LDA gives B2 FeCo (Pm-3m) (remark: doubtful: it includes the strain energy of another functional's geometry) a formation energy of 0.01 eV/atom.
r²SCAN predicts that a (10-10)-oriented surface of delta′-niobium mononitride (5.0 Å thick layer) has a work function of 4.23 eV. Experiment gives NbN (phase not stated) a work function of 3.92 eV.